{"formula": "Co₃AuN", "sg": "Pm3̄m, No. 221", "xc": "r2SCAN", "magnetic moment on the cobalt atom [μ_B]": 1.62, "magnetic moment on the gold atom [μ_B]": 0.04, "magnetic moment on the nitrogen atom [μ_B]": 0.13}
{"formula": "Ba₂Sn₃Ge₂", "sg": "C2/m, No. 12", "xc": "r2SCAN", "real permittivity ε′ at 633 nm": 5.9, "ε2 at 633 nm": 19}